Computed values

1. adsorbate-free W(110), surface W atom (bonded to 10 W, and to 2 C and W of the adsorbate; level with the adsorbate-free surface's top heavy atom) beside the adsorbed product of the step W(CO)5* → W(CO)4* + CO* (earlier: W(CO)6 dissociates at its bond to CO), coverage 0.88 per nm²: r²SCAN ΔSCF on r²SCAN+rVV10 geometries (remark: its lab check passed, but had no case like this; the product may have lower forms) W 4f7/2 core-level binding energy relative to EF (calibrated against one experimental peak) 31.23 eV, EB(W 4f7/2) − EB(substrate W 4f7/2) -0.16 eV, W 4f7/2 core-level shift excluding final-state screening, relative to the same line of the substrate -0.12 eV, final-state contribution to the W 4f7/2 core-level shift relative to the substrate peak -0.04 eV